First-principles data

## H/Si(001)-(2×1) with ε∥ = −3.0%, reaction SiH4(g) + H* → SiH3* + H2(g) (exchange with a surface group; the molecule's Si atom gives one of its own H atoms to the leaving group, and takes the surface's) at a surface Si atom, 2.22 nm² cell
RPBE//r2SCAN+rVV10 results
remark: not checked against measurements
adsorption energy before reaction (negative if bound): 0.11 eV
energy change on going from the separated reactants to the separated products: 0.06 eV
reaction energy ΔE, separated reactants → adsorbed products (before desorption): 0.10 eV
desorption energy of the gaseous product: -0.04 eV

## aqueous cleavage of the Si-O bond of Si(CH2Cl)(OH)2-OSiH3 (a cluster model of a low-k film or a silane's monolayer) by water, 3 further explicit waters, in pure water, associative path
ωB97M-V/SMD//B3LYP-D4 results
remark: this method missed its lab check
reactant complex (RC) electronic energy relative to infinitely separated reactants: -39.6 kJ mol⁻¹
ΔE_elec of TS1 (Si–O formation, 2 H transfers) vs. separated reactants: 29.5 kJ mol⁻¹
electronic energy of the first intermediate (adduct) relative to the separated reactants: 24.3 kJ mol⁻¹
relative electronic energy of TS2 (H transfer, separated reactants as zero): 24.4 kJ mol⁻¹
ΔEel(separated reactants → adduct IM2): 17.2 kJ mol⁻¹
E_elec(TS3, Si–O cleavage) − ΣE_elec(isolated reactants): 21.1 kJ mol⁻¹

## CaF2 [Fm-3m], slip by 1/2[1-10] on the (111) plane, between atomic planes 1.57 Å apart
DFT-r2SCAN results
slip vector magnitude: 3.846 Å

## the fourth transition state in the aqueous cleavage of the Ti-N bond of Ti(OOH)(OH)2-NHTi(OH)3 (a cluster model of titanium nitride in peroxide) by HO2⁻ (keeping its O-O bond), 3 further explicit waters, etchant at 1 mol/L, a path on which the metal first binds the new group; at this point: Ti-N breaks
ωB97M-V/SMD//B3LYP-D4 results
Wiberg bond order between the central Ti and the leaving N: 0.06
q_IAO(central Ti): 1.43 e
IAO-derived partial atomic charge on the N being displaced: -0.96 e